Task: estimate the rev-vdW-DF2 result for a neutral S-on-W antisite in WSnS4 (P-3m1) (48-atom cell, from the pure elements) (remark: doubtful: it includes the strain energy of another functional's geometry).
Answer: formation energy E_f 5.31 eV

Q: What does HSE give for a substitutional Zn impurity at the Co site (ZnCo) in ZrIrCo₄ (No. 216) (sublattice concentration 1/16) (remark: doubtful: it includes the strain energy of another functional's geometry)?
A: The substitution energy is -1.05 eV.